Simulation summary

[SevenNet-0 (machine-learned potential)] AlPt2Hf2Sb (Fdd2, orthorhombic), neutral hafnium antisite on the platinum site (HfPt), vs. pure elements, 24 atoms/cell: ΔEf = 4.5 eV
[HSE06] B1 CdS, gadolinium replacing cadmium (GdCd), substituted fraction x = 1/16 (remark: doubtful: it includes the strain energy of another functional's geometry): substitution energy = -3.6 eV
[PBEsol] WMoS3Se (P-6m2), V substituting for W (site 2 of 2), 1 in 6 (remark: doubtful: it includes the strain energy of another functional's geometry): substitution energy = -0.1 eV
[r²SCAN] Ta3Hf2Si4 (P21/c, monoclinic), neutral silicon monovacancy (VSi) (next to 3 Hf, 1 Si and 5 Ta), simulation box of 36 atoms: mean outward NN displacement Δr around the defect = -0.032 Å, maximum displacement of a host atom from its unrelaxed position = 0.145 Å
[EAM (force field)] Ag4Al5 (P-1): Voigt–Reuss–Hill shear modulus = 29.37 GPa, Hill-averaged Young's modulus = 80.61 GPa, Poisson's ratio (Voigt–Reuss–Hill average) = 0.372, speed of sound (longitudinal, polycrystalline) = 4.801 km/s, transverse elastic wave velocity in the polycrystal = 2.166 km/s, elastic Debye temperature θD = 284.6 K
[PBEsol] Ni2Ti2GeSi (Pmc21, orthorhombic): ΔEf = -0.8 eV per atom
[PBEsol] SnNi2Sr2Ge3 (Cm, monoclinic): density of electronic states g(E) within roughly 0.4 eV on either side of the Fermi level = 0.489 states/eV per atom
[LDA] δ-Ni2Al3, lead replacing nickel (PbNi), substituted fraction x = 1/12: density of electronic states g(E) within roughly 0.4 eV on either side of the Fermi level = 0.229 states/eV per atom
[r²SCAN] Cd5S4Se (R-3m), (11-20) surface, 5.8 Å film: E_vac − EF = 5.0 eV
[HSE06] (110)-oriented Bi4CuAu5 surface (I4, tetragonal), 18.2 Å thick film: calculated energy band gap = 0.0 eV
[r²SCAN] Ti2ScLiO6 (Pmc21, orthorhombic), zinc replacing lithium (ZnLi), substituted fraction x = 1/4: substitution energy = 2.8 eV
[PBEsol] AlMo6Ti (C2/m, monoclinic), neutral molybdenum monovacancy (VMo) (next to 2 Al, 4 Mo and 2 Ti), vs. pure elements, 24 atoms/cell: ΔEf = 2.9 eV